Within SevenNet-l3i5+D3(BJ) (machine-learned potential), Sc substituting for Ti (site 3 of 3) in PbTi3O7 (P21/m) (1 in 12) is found to have a substitution energy of 0.03 eV.

A bromine atom occupying an oxygen lattice site in Ni₂GeO₄ (Fd3̄m, No. 227) (1-in-16 replacement) was studied in DFT-HSE06 (remark: doubtful: it includes the strain energy of another functional's geometry), where its substitution energy equals 5.43 eV.

Within r²SCAN+rVV10, a cobalt atom occupying a germanium lattice site in rhombohedral GeTe (1-in-16 replacement) (remark: doubtful: it includes the strain energy of another functional's geometry) is found to have a substitution energy of 0.78 eV.

Within DFT-HSE06, an oxygen atom occupying a carbon lattice site (4-fold site) in Zr₂Al₂Si₂C₅ (R3̄m, No. 166) (1-in-15 replacement) is found to have a substitution energy of -2.36 eV.

Within SCAN+rVV10, W substituting for Cu (site 2 of 2) in Cu2ZnGeTe4 (I-4) (1 in 8) (remark: doubtful: it includes the strain energy of another functional's geometry) is found to have a substitution energy of 3.42 eV.

Within SevenNet-l3i5 (machine-learned potential), Cu substituting for Fe in Ru2FeAl (R-3m) (1 in 8) is found to have a substitution energy of 1.15 eV.

A cobalt atom occupying a ruthenium lattice site in ordered RuGe₀.₅Si₀.₅ (Fm3̄m, No. 225) (1-in-16 replacement) was studied in TM (remark: doubtful: it includes the strain energy of another functional's geometry), where its substitution energy equals 0.96 eV.

Within DFT-PBEsol, a copper atom occupying a silver lattice site (10-fold site) in Ba₅Ag₃ (Fmmm, No. 69) (1-in-12 replacement) is found to have a substitution energy of 0.82 eV.

Within DFT-HSE06, B substituting for Al in NiAs-type AlP (P63/mmc) (1 in 18) (remark: doubtful: it includes the strain energy of another functional's geometry) is found to have a substitution energy of 2.36 eV.

Ta substituting for In in delafossite AgInO2 (R-3m) (1 in 7) was studied in DFT-PBEsol, where its substitution energy equals -2.31 eV.

Within DFT-PBEsol, a tin atom occupying a gallium lattice site (site 5 of 5) in ScGa₅Al₂N₈ (Cm, No. 8) (1-in-10 replacement) is found to have a substitution energy of 2.91 eV.

Within r²SCAN+SOC, a silver atom occupying a gallium lattice site in V₂GaC MAX phase (1-in-8 replacement) is found to have a substitution energy of 1.34 eV.

Ti substituting for Si in NiSi2 (Fm-3m) (1 in 16) was studied in DFT-PBEsol, where its substitution energy equals -0.35 eV.

Within DFT-r2SCAN, a gallium atom occupying a zinc lattice site in chalcopyrite ZnSiAs₂ (I4̄2d, No. 122) (1-in-8 replacement) is found to have a substitution energy of 1.06 eV.

Ru substituting for Ga in zinc-blende GaP (F-43m) (1 in 27) was studied in DFT-HSE06 (remark: doubtful: it includes the strain energy of another functional's geometry), where its substitution energy equals 1.59 eV.

Within DFT-PBEsol, a phosphorus atom occupying a tellurium lattice site (site 1 of 2) in ordered CdSe₀.₆Te₀.₄ (Cm, No. 8) (1-in-6 replacement) is found to have a substitution energy of 1.29 eV.